DFT results

Cd3AsI3(11-20) slab (space group R3m, No. 160) by r²SCAN => E_surf 0.14 J/m^2
Na4SnTe4 (space group P-421c, No. 114) by DD-r2SCANH with spin-orbit coupling => energy by which the lowest direct gap exceeds the band gap with the DD-r2SCANH functional 0.00 eV
TiV8 (space group I4/mmm) by r²SCAN => enthalpy of formation -0.01 eV atom⁻¹
Fe11O16 (space group Cmc21, No. 36) by r2SCAN+U => average volume per atom 10.8 Å³ per atom